Simulation summary

We ran r2SCAN+rVV10 on an unsupported (101̄0) nanosheet of 6 cation layers taken from the wurtzite polymorph of AlN (P6_3mc) (3×2 cell, bare, doped with 1 La for Al per 92 Å² cell, dopants in the second cation layer) (remark: not checked against measurements) and found that its solution energy (taking up rock-salt LaN and giving off wurtzite AlN) is 2.187 eV per La and its doping-induced change in the vacuum level difference (dopant-side surface minus opposite surface) is -0.68 eV.
When a freestanding (010)-oriented HfO₂ thin film 6 cation layers thick, cut from the ferroelectric orthorhombic Pca2_1 phase (polar axis c, 2×1 cell, bare, doped with 1 La for Hf and 1 interstitial H per 53 Å² cell, dopants in the middle layers) is calculated with one-shot HSE06 on r2SCAN+rVV10 orbitals and geometries (remark: not checked against measurements), the dopant solution energy (H₂O and hexagonal La₂O₃ consumed, monoclinic HfO₂ formed) is -0.109 eV per La.